Computed values

| crystal | space group | method | remark | energy of mixing from Ba2LaNbO6 and Ca2LaNbO6 in the I4/m structure [meV/atom] |
|---|---|---|---|---|
| BaCaLaNbO6 | I-4 | DFT (r2SCAN) | doubtful: the cell and its end members may not have kept one structure | -8.584 |